Simulation summary

clean MgO(100) surface, one impact of a neutral 15 eV Ar atom, incident along the normal, on a line that passes 1.09 Å from O at the top and 1.11 Å from Mg at the top, slab at 0 K, at the moment of the greatest force on the projectile by r2SCAN molecular dynamics (remark: one trajectory, not a mean) -> force F exerted on the projectile 19.0 eV/Å, distance between the projectile and the nearest Mg atom 1.78 Å, height of the topmost host atom minus that of the projectile -1.19 Å
initially bare W(110), after adding 7.1 Cl per nm², one impact of a neutral 25 eV Ar atom, incident along the normal, on a line that passes 1.48 Å from Cl 1.9 Å above the top and 0.57 Å from W at the top, slab at 0 K, at the moment of the greatest force on the projectile by r2SCAN molecular dynamics (remark: one trajectory, not a mean) -> force F exerted on the projectile 20.7 eV/Å, distance between the projectile and the nearest W atom 1.87 Å, height of the topmost host atom minus that of the projectile -1.55 Å, projectile KE 5.95 eV
clean Ru(0001), one impact of a neutral 25 eV H atom, incident along the normal, on a line that passes 0.77 Å from Ru at the top and 1.30 Å from Ru 2.0 Å below the top, slab at 0 K, at the moment of the greatest force on the projectile by r2SCAN molecular dynamics (remark: one trajectory, not a mean; leaves out the loss to the electrons, which may be larger) -> force F exerted on the projectile 104.0 eV/Å, distance between the projectile and the nearest Ru atom 0.83 Å, height of the topmost host atom minus that of the projectile 1.25 Å, projectile KE 6.40 eV
rearranged form of amorphous Si3N4 with F and NH, one impact of a neutral 35 eV Ar atom, incident along the normal, aimed at a point 0.1 Å from the highest Si atom, on a line that passes 0.69 Å from F 0.6 Å above the top and 0.10 Å from Si 0.8 Å below the top, slab at 0 K, at the moment of the greatest force on the projectile by r2SCAN molecular dynamics (remark: one trajectory, not a mean; a learned potential made the glass) -> force F exerted on the projectile 33.6 eV/Å, distance between the projectile and the nearest F atom 1.52 Å, height of the topmost host atom minus that of the projectile -1.71 Å
monolayer MoS2, one impact of a neutral 50 eV Ar atom, incident at 75° from the normal, on a line that passes 1.18 Å from S at the top and 0.63 Å from S at the top, slab at 0 K, at the moment of the greatest force on the projectile by r2SCAN molecular dynamics (remark: one trajectory, not a mean) -> force F exerted on the projectile 14.7 eV/Å, distance between the projectile and the nearest S atom 1.88 Å, height of the topmost host atom minus that of the projectile -1.71 Å, projectile KE 42.85 eV
α-cristobalite SiO2(101) with 4.9 single silanols per nm², after adding 2.5 HCl per nm², one impact of a neutral 25 eV Ar atom, incident along the normal, aimed at a point 0.1 Å from the highest Si atom, on a line that passes 1.16 Å from H 0.5 Å above the top and 0.81 Å from O 0.1 Å below the top, slab at 0 K, at the moment of the greatest force on the projectile by r2SCAN molecular dynamics (remark: one trajectory, not a mean) -> force F exerted on the projectile 20.8 eV/Å, distance between the projectile and the nearest O atom 1.73 Å, height of the topmost host atom minus that of the projectile -1.08 Å
bare amorphous Al2O3, one impact of a neutral 35 eV Ar atom, incident along the normal, aimed at a point 0.1 Å from the highest atom, which is O, on a line that passes 0.10 Å from O at the top and 1.49 Å from Al 0.5 Å below the top, slab at 0 K, at the moment of the greatest force on the projectile by r2SCAN molecular dynamics (remark: one trajectory, not a mean; a learned potential made the glass) -> force F exerted on the projectile 26.9 eV/Å, distance between the projectile and the nearest O atom 1.49 Å, height of the topmost host atom minus that of the projectile -1.10 Å
hydroxylated monoclinic HfO2(001), with 7.6 bridging OH per nm², after adding 7.6 HF per nm², one impact of a neutral 50 eV Ar atom, incident along the normal, aimed at a point 0.1 Å from the highest Hf atom, on a line that passes 0.70 Å from F at the top and 1.99 Å from H at the top, slab at 0 K, at the moment of the greatest force on the projectile by r2SCAN molecular dynamics (remark: one trajectory, not a mean) -> force F exerted on the projectile 39.6 eV/Å, distance between the projectile and the nearest F atom 1.42 Å, height of the topmost host atom minus that of the projectile -0.93 Å
clean Si0.5Ge0.5(100)-p(2×2) surface with buckled dimers, one impact of a neutral 15 eV Ar atom, incident along the normal, on a line that passes 0.80 Å from Ge at the top and 1.81 Å from Ge 1.5 Å below the top, slab at 0 K, at the moment of the greatest force on the projectile by r2SCAN molecular dynamics (remark: one trajectory, not a mean) -> force F exerted on the projectile 20.9 eV/Å, distance between the projectile and the nearest Ge atom 1.73 Å, height of the topmost host atom minus that of the projectile -1.24 Å, projectile KE 4.78 eV
clean Mo(110), one impact of a neutral 25 eV Ne atom, incident along the normal, aimed at a point 0.1 Å from the highest Mo atom, on a line that passes 0.10 Å from Mo at the top and 1.47 Å from Mo 2.1 Å below the top, slab at 0 K, at the moment of the greatest force on the projectile by r2SCAN molecular dynamics (remark: one trajectory, not a mean) -> force F exerted on the projectile 88.1 eV/Å, distance between the projectile and the nearest Mo atom 1.30 Å, height of the topmost host atom minus that of the projectile -1.25 Å, projectile KE 1.38 eV